Computed values

a collision-limit estimate on CCSD(T)//PBE0-D3(BJ) with Lindemann falloff run on the gas-phase reaction SiH3N(C(CH3)(NCH3))(CH3) → SiH3N(C(CH3)(N))(CH3) + CH3 (remark: not checked against measurements) finished: log10 of an upper bound on the rate constant in s⁻¹ (300 °C, in 100 Pa of N2) = -10.7
HSE06 on r²SCAN geometries run on amorphous oxide of Ga and Zn in the atomic ratio 1:1, O atom (bonded to 1 Ga and 3 Zn; 2.93 Å from the defect) at an O vacancy (charge 0; the missing O was bonded to 2 Ga and 2 Zn; nearest metals Ga at 1.4 Å, Ga at 1.6 Å, Zn at 2.3 Å, Zn at 2.8 Å and Zn at 2.9 Å) (remark: such values missed their lab check; a learned potential made the glass) finished: quadrupole coupling C_Q of ¹⁷O = -2.15 MHz
r2SCAN meta-GGA run on wurtzite AlN with Mg on 25% of the cation sites and Ta on 12.5% of the cation sites, (0001) film at +1% biaxial strain, one quasi-random Al30Mg12Ta6N48 cell, uniform polarization reversal through the layered hexagonal structure (remark: not checked against measurements) finished: switching barrier = 171.5 meV per formula unit, energy of the reversed state relative to the start, with the dopants left in place = -0.5 meV per formula unit, spontaneous polarization (half the charge switched along c) = 116.9 μC/cm²
r²SCAN+rVV10//rev-vdW-DF2 run on the reaction cyclo[C(CH3)(SiH3)CHCHCHCH]* → (MeCp)* + SiH3* on Si-terminated PtSi(011) (axes b < a < c) (remark: not checked against measurements) finished: reaction energy (each species adsorbed separately) = -0.69 eV
transition-state theory on optB88-vdW//r²SCAN+rVV10 run on bare TiN(100), H2O adsorbed on a full inhibitor layer of butanethiol (bound by BuSH → C4H9S* + ½ H2; 5.6 per nm²), 1.78 nm² cell, gas at 10 Pa (remark: r2SCAN+rVV10 missed its lab check on layers' densities and losses; includes a rearrangement of the surface) finished: log10 of the equilibrium fractional coverage by the intact molecule, ignoring reactions (250 °C) = -6.9
PBEsol + transition-state theory with r²SCAN vibrations run on TaSi2 (tantalum disilicide) (P6222), Si interstitial (Si_i) (remark: the same calculation in r2SCAN missed its lab check on diffusion in compounds) finished: log10 of the defect's own diffusion coefficient in cm²/s at 300 °C (in the basal plane) = -5.6
CCSD(T)//ωB97X-D3(BJ) run on dissociative electron capture by gaseous SiCl(NCO) to give Si(NCO)⁻ and atomic chlorine (remark: not checked against measurements) finished: thermochemical threshold energy at 0 K = 3.12 eV
HSE06 (relaxed in HSE06) run on V_O defect in amorphous In-Ga-Zn oxide, In/Ga/Zn = 3/1/2, sample size 24 (sites that can act as electron traps), Fermi level at EC (remark: a learned potential made the glass; not checked against measurements) finished: share of sites whose stable charge is +2 = 88 %, share of sites whose stable charge is 0 = 12 %
PBE0-D3(BJ)//ωB97X-D3(BJ) run on TaCl4(OCH2CF3) → TaCl3(OCH2CF3) + Cl (gas phase) (remark: not checked against measurements) finished: bond dissociation energy at 0 K = 3.87 eV
LAK on r²SCAN geometries run on non-crystalline InGaZnO4, Ga atom (bonded to 4 O; 3.30 Å from the defect) at an O vacancy (charge +2; the missing O was bonded to 2 In and 2 Zn; nearest metals Zn at 2.0 Å, In at 2.2 Å, In at 2.5 Å, Zn at 2.6 Å and Ga at 3.1 Å) (remark: such values missed their lab check; a learned potential made the glass; includes a lasting rearrangement of the glass) finished: quadrupole coupling C_Q of ⁷¹Ga = -14.1 MHz
r2SCAN meta-GGA run on amorphous In-Ga-Zn-O (In:Ga:Zn = 5:1:6), In atom (bonded to 5 O; 3.25 Å from the defect) at an O vacancy (charge 0; the missing O was bonded to 2 In and 2 Zn; nearest metals Zn at 1.7 Å, In at 1.8 Å, In at 2.0 Å, Zn at 2.4 Å and Zn at 3.1 Å) (remark: not checked against measurements; a learned potential made the glass; with the core hole its sign may differ) finished: initial-state In 1s binding-energy shift (relative to its element's mean in the defect-free film) = 0.54 eV, initial-state In 1s binding-energy shift (relative to the same atom without the defect) = 0.03 eV
rev-vdW-DF2 run on CH3CH(CH3)CH3 adsorbed on the Al/Ir termination of IrAl(110) finished: zero-point energy change on adsorption = -0.03 eV, net Bader charge on the adsorbate = -0.01 e, work function change on adsorption (one adsorbate per 1.02 nm²) = -0.44 eV, highest harmonic wavenumber of the adsorbate = 2989 cm-1
HSE06 on r²SCAN geometries run on ZnO (zinc(II) oxide) (P63mc), vacant oxygen site at the stacking fault lying on the (11-20) prism plane, shift vector 1/2[1-101], supercell charge 0 (remark: not checked against measurements) finished: segregation energy (on the site nearest the fault plane, negative if bound) = -0.067 eV, segregation energy (on the lowest site near the fault, negative if bound) = -0.090 eV
r²SCAN with semicore states run on amorphous In-Ga-Zn-O (In:Ga:Zn = 1:2:1), In atom (bonded to 6 O at 2.03 to 2.58 Å), defect-free, melt-quenched sample 3 (remark: such values missed their lab check, which had only other elements; a learned potential made the glass; the sign means little, as η is near 1) finished: quadrupole coupling C_Q of ¹¹⁵In = 350 MHz
PBE0-D3(BJ) run on gas-phase reaction Nb(CF3)Cl4 → NbCl4 + CF3 (remark: not checked against measurements) finished: bond dissociation enthalpy at 298 K = 128.5 kJ/mol, reaction entropy at 298 K and 1 bar = 182 J/(mol K)
harmonic transition-state theory on optB88-vdW//rev-vdW-DF2 run on the reaction SiHN(CH3)2* → SiN(CH3)2* + H* on Mo(321) (remark: the same calculation in rev-vdW-DF2 missed its lab check on barriers) finished: log10 of the forward rate constant in s⁻¹ (200 °C) = 12.8, log10 of the forward rate constant in s⁻¹ (300 °C) = 12.9, log10 of the forward rate constant in s⁻¹ (400 °C) = 13.0, log10 of the backward rate constant in s⁻¹ (300 °C, per site at unit coverages) = 7.3